4H-CSi, Fe interstitial defect ($\mathrm{Fe_{i}}$), 4H polytype, charge -1, spin 1/2, about C1 symmetry; PBEsol on HSE06 geometries; total spin population on the C atoms 0.25 electrons; total spin population on the Fe atoms 0.67 electrons; total spin population on the Si atoms 0.08 electrons